InSn2S4 (C2/m) by r2SCAN+rVV10 => Drude plasma frequency for E ∥ a 1.94 eV, b-axis plasma energy ħω_p 3.20 eV, ħω_p,c 1.74 eV, highest Drude plasma frequency along any direction 3.20 eV
HgBiCs2I6 (P21/c) by r2SCAN+rVV10 => Drude plasma frequency for E ∥ a 2.38 eV, b-axis plasma energy ħω_p 2.41 eV, ħω_p,c 1.99 eV, highest Drude plasma frequency along any direction 2.41 eV
TlSe-type GaInSe2 by r2SCAN+rVV10 => Drude plasma frequency for E ∥ a 0.46 eV, b-axis plasma energy ħω_p 0.46 eV, ħω_p,c 0.41 eV, highest Drude plasma frequency along any direction 0.46 eV
Pd2Mo (Immm) by r2SCAN+rVV10 => Drude plasma frequency for E ∥ a 7.10 eV, b-axis plasma energy ħω_p 5.20 eV, ħω_p,c 4.52 eV, highest Drude plasma frequency along any direction 7.10 eV
Bi2Ca3O7 (Cmc21) by r²SCAN => Drude plasma frequency for E ∥ a 0.11 eV, b-axis plasma energy ħω_p 2.14 eV, ħω_p,c 2.94 eV
Co2SrGe2 (I4/mmm) by r2SCAN+rVV10 => Drude plasma frequency for E ∥ a 2.99 eV, b-axis plasma energy ħω_p 2.99 eV, ħω_p,c 4.02 eV, highest Drude plasma frequency along any direction 4.02 eV
Hf3Ir (I-42m) by r2SCAN+rVV10 => Drude plasma frequency for E ∥ a 1.53 eV, b-axis plasma energy ħω_p 1.53 eV, ħω_p,c 2.29 eV, highest Drude plasma frequency along any direction 2.29 eV
Sn2Cu2Ca (C2/m) by r2SCAN+rVV10 => Drude plasma frequency for E ∥ a 5.84 eV, b-axis plasma energy ħω_p 5.51 eV, ħω_p,c 4.38 eV, highest Drude plasma frequency along any direction 5.84 eV